Computed values

| formula | space group | case | functional | remark | result |
|---|---|---|---|---|---|
| amorphous In-Ga oxide (In:Ga = 3:1) | - | Ga atom (bonded to 4 O at 1.80 to 1.92 Å) (the lower in coupling of 2 such), defect-free, quenched sample 3 | r2SCAN with semicore states | such values missed their lab check; a learned potential made the glass | ⁷¹Ga NMR quadrupolar coupling parameter C_Q -27.2 MHz |
| β-Ga2O3 | No. 12 | N-for-O substitution (N_O), charge 0, spin 1/2, on the O site with 3 Ga at a mean 1.87 Å, about Cs symmetry, nucleus: Ga with 6 O at 1.94 to 2.09 Å, 3.47 Å from the atom with the most spin | DD-PBE0 on HSE06 geometries | the isotropic part lacks core polarization | gallium-69 contact hyperfine constant -4.72 MHz; dipolar hyperfine coupling T(⁶⁹Ga) (A∥ = A_iso + 2T) 0.37 MHz |
| substitutional H on an O site (H_O) in low-density amorphous InGaZnO4 (5.53 g/cm³) | - | q = -1, H–Ga = 1.63 Å, H–In = 1.90 Å, nearest O at 2.64 Å from H | r²SCAN | a learned potential made the glass; this method's wavenumbers just missed their lab check | highest-frequency H vibrational mode (harmonic) 1835 cm-1; H Bader charge -0.45 e |
| NiAl | Pm-3m | free-standing 1.21 nm thick (110) film, 6 atomic layers, with 8.6 H atoms/nm² adsorbed in an ordered layer on the top face, 300 K, current along [001] | PBEsol on rescaled r2SCAN geometries | not checked against measurements | ballistic conductance per unit width G/W 12.5 G₀/nm; ballistic conductance per unit area 0.798 ×10¹⁵ S/m²; ballistic conductance per area normalized to the bulk value 0.802; (σ/τ)/(σ/τ)_bulk at equal constant τ 0.610; ballistic conductance normalized to the clean-film value in the same crystallographic direction 0.798 |
| beta-Si3N4 | - | P–H complex (P_Si–H_i), charge 0, atom: N with 1 P at 1.73 Å and 2 Si at 1.75 Å, 1.7 Å from the defect | PBEsol ΔSCF on r2SCAN geometries | such values missed their lab check | N 1s BE shift referenced to the same crystallographic site in the pristine host 0.25 eV; N 1s core-level shift with respect to the site-averaged pristine bulk value 0.34 eV |
| a-InGaZnO (In:Ga:Zn = 2:3:1) | - | O atom (neighbours Zn at 1.97 Å (which has 4 O), Zn at 2.05 Å (6 O), In at 2.08 Å (6 O), In at 2.09 Å (5 O)), defect-free, melt-quenched sample 1 | r2SCAN ΔSCF | not checked against measurements; a learned potential made the glass | O 1s XPS binding energy shift vs. the mean over O atoms in the defect-free film -0.54 eV |
| N on O's site in amorphous In-Zn oxide (In:Zn = 1:2) | - | at an O site originally bonded to Zn at 1.95 Å, Zn at 1.98 Å, In at 2.17 Å, In at 2.28 Å | HISS | a learned potential made the glass; not checked against measurements, and a related check on crystals missed; one site in one model | transition level ε(1+/1−) measured down from the CBM 0.78 eV; transition level ε(1+/1−) measured from the VBM 2.15 eV |
| the gas-phase dissociative ionization e⁻ + W(N2) → W + N2⁺ + 2 e⁻ | - | - | B2GP-PLYP-D3(BJ)//ωB97X-D3(BJ) | not checked against measurements; includes a large, rough spin-orbit shift; a ground state's spin is unsure | minimum energy thermochemically required for the reaction at 0 K 16.30 eV |